DFT results

[r²SCAN+SOC] Ta₃Nb₅ (P4/mmm, no. 123), neutral Nb vacancy (site 3 of 3), 32-site supercell, μ_Nb at the Nb-rich limit (remark: doubtful: it includes the strain energy of another functional's geometry): formation energy = 3.1 eV